According to r2SCAN+rVV10, Cl_ad on free-standing ML h-BN (remark: not checked against measurements) has a defect formation energy in the neutral charge state, with the chemical potential set by Cl2 gas of 0.66 eV.

At the r2SCAN+rVV10//rev-vdW-DF2 level, adsorbed CO on Mo(321) (remark: the same calculation in rev-vdW-DF2 missed its lab check on binding energies) shows a harmonic free energy of adsorption at 10 Pa and 200 °C of -1.27 eV, a harmonic free energy of adsorption at 10 Pa and 300 °C of -1.03 eV and a harmonic free energy of adsorption at 10 Pa and 400 °C of -0.79 eV.

According to transition-state theory on ωB97M-V//r2SCAN+rVV10, 1-hexyne adsorbed on amorphous SiO2 with 4.1 OH/nm² (1.45 nm² cell, gas at 10 Pa) (remark: not checked against measurements; one patch of a glass that a learned potential made; the slab has a lower form) has a base-10 logarithm of the equilibrium fractional coverage of the intact adsorbate at 250 °C, without reactions of -4.6.

According to ωB97M-V without VV10//ωB97X-D3(BJ), gaseous Ru(O)H2 (name: dihydridooxoruthenium) (remark: not checked against measurements) has a static isotropic electronic polarizability α_iso of 6.44 Å^3.

According to r2SCAN, a Ga atom (bonded to 4 O; 2.77 Å from the defect) at an O vacancy (charge +2; the missing O was bonded to 1 In and 2 Ga; nearest metals In at 2.1 Å, Ga at 2.6 Å, Ga at 2.7 Å, Ga at 2.8 Å and Zn at 3.0 Å) in amorphous InGaZnO4 (remark: such values missed their lab check; a learned potential made the glass; includes a lasting rearrangement of the glass) has a nuclear quadrupole coupling constant C_Q of ⁷¹Ga of 26.6 MHz and a quadrupolar asymmetry of 0.24.

At the ωB97M-V/C-PCM//B3LYP-D4 level, aqueous Si–N bond cleavage by OH⁻ at a Si(NH2)-NH corner site of the Si4(NH)6 cage model of silicon nitride (other corners H-terminated) (3 further explicit waters, etchant at 1 mol/L, associative path) (remark: this method missed its lab check; the change with temperature is unreliable; ωB97M-V's Si-N barriers are far below those from measured etch rates) shows a log10 k (Eyring, per bond, k in s⁻¹, 80 °C, 1 M etchant) of 3.2.

At the r2SCAN-D4/SMD//B3LYP-D4 level, the aqueous oxidation of the Si-Si bond of SiH2(OH)-Si(OH)3 (a cluster model of silicon) by HO2⁻ (3 further explicit waters, etchant at 1 mol/L, multistep oxidation) (remark: this method missed its lab check) shows a Δ‡G at 25 °C (greatest increase from the reactants or any preceding local minimum) of 20.0 kJ/mol and a log10 k (Eyring, per bond, k in s⁻¹, 25 °C, 1 M etchant) of 9.3.

According to HSE06, a pair made of a nitrogen atom occupying a carbon lattice site and a phosphorus atom occupying a carbon lattice site in 4H-SiC (4H polytype, charge +1, spin 1/2, on the hexagonal site of C and the hexagonal site of C, about C1 symmetry, nucleus: N with 4 Si at 1.88 to 1.90 Å, part of the defect, 1.88 Å from the atom with the most spin) (remark: sensitive to the k-mesh) has an isotropic ¹⁴N hfcc of 53.4 MHz, a nitrogen-14 anisotropic hyperfine parameter (A∥ − a)/2 of 1.39 MHz, a ¹⁴N quadrupole coupling constant e²qQ/h of -0.75 MHz, a η_EFG of 0.49, a local spin population from Voronoi analysis of 0.055 electrons and an integrated s spin density inside the atomic PAW sphere of 0.016 electrons.